Formula  Symmetry  System  Theory  Remark  Surface formation energy [J/m²]
HfZrCN  No. 119  (100)-oriented surface, thickness t = 9.2 Å  DFT-HSE06  doubtful: it includes the strain energy of another functional's geometry  1.58
RuPt  R-3m  (11-20) surface, 6.8 Å film  MS-PBEl  doubtful: it includes the strain energy of another functional's geometry  2.61
MgSc<sub>2</sub>Ge<sub>2</sub>  No. 127  (101)-oriented surface, thickness t = 12.0 Å  DFT-PBEsol  -  1.62
NaLiBe<sub>2</sub>As<sub>2</sub>  No. 164  (11-20)-oriented surface, thickness t = 7.6 Å  DFT-PBEsol  -  0.64
Sn<sub>2</sub>SbSe<sub>4</sub>  No. 43  (100)-oriented surface, thickness t = 3.5 Å  DFT-HSE06  doubtful: it includes the strain energy of another functional's geometry  0.21
YRu4P2  P42/mnm  (001) surface, 3.7 Å film  vdW-DF2  doubtful: it includes the strain energy of another functional's geometry  1.61
SrIrNiZn  No. 160  (11-20)-oriented surface, thickness t = 8.4 Å  DFT-PBEsol  -  1.47
Ti<sub>2</sub>Ni<sub>2</sub>GeSi  No. 26  (010)-oriented surface, thickness t = 14.0 Å  DFT-HSE06  doubtful: it includes the strain energy of another functional's geometry  2.59
Ir<sub>4</sub>Ni  No. 166  (10-11)-oriented surface, thickness t = 4.6 Å  vdW-DF  doubtful: it includes the strain energy of another functional's geometry  2.73
BaSr<sub>2</sub>Zn<sub>4</sub>  No. 71  (100)-oriented surface, thickness t = 4.4 Å  DFT-r2SCAN  -  0.57
SrAgGe3  I4mm  (100) surface, 4.5 Å film  PET-OMat-S (machine-learned potential)  -  0.50
GaAl4P4As  Imm2  (100) surface, 5.8 Å film  SevenNet-0 (machine-learned potential)  -  0.78
YAgSe<sub>2</sub>  No. 113  (001)-oriented surface, thickness t = 12.8 Å  DFT (LDA)  doubtful: it includes the strain energy of another functional's geometry  0.54
CoCu  R-3m  (10-11) surface, 8.5 Å film  SevenNet-l3i5 (machine-learned potential)  -  1.97
Ta<sub>2</sub>Mn<sub>3</sub>Si  No. 194  (10-10)-oriented surface, thickness t = 8.3 Å  DFT-r2SCAN  doubtful  2.84
NaAg2TlSe2  P-3m1  (11-20) surface, 6.7 Å film  SevenNet-0 (machine-learned potential)  -  0.30
AuCu<sub>2</sub>In<sub>4</sub>  No. 12  (100)-oriented surface, thickness t = 7.1 Å  mBEEF  doubtful: it includes the strain energy of another functional's geometry  0.78
Y<sub>2</sub>RhAl<sub>4</sub>Ge<sub>2</sub>  No. 139  (100)-oriented surface, thickness t = 4.2 Å  DFT-HSE06  doubtful: it includes the strain energy of another functional's geometry  1.43
Y<sub>4</sub>CoAg  No. 15  (001)-oriented surface, thickness t = 11.6 Å  DFT-HSE06  doubtful: it includes the strain energy of another functional's geometry  1.17
Mo<sub>2</sub>Ru<sub>3</sub>Ni  No. 187  (11-20)-oriented surface, thickness t = 8.2 Å  optPBE-vdW  doubtful: it includes the strain energy of another functional's geometry  2.59
Sc<sub>2</sub>CS  No. 194  (11-20)-oriented surface, thickness t = 5.1 Å  DFT-HSE06  doubtful: it includes the strain energy of another functional's geometry  1.92
CsSnBi  P63mc  (10-10) surface, 7.9 Å film  vdW-DF3-opt1  doubtful: it includes the strain energy of another functional's geometry  0.49
CuBiO<sub>3</sub>  No. 14  (001)-oriented surface, thickness t = 12.6 Å  DFT-HSE06  -  0.27
AgCu<sub>7</sub>  No. 123  (110)-oriented surface, thickness t = 9.2 Å  DFT-HSE06  doubtful: it includes the strain energy of another functional's geometry  1.21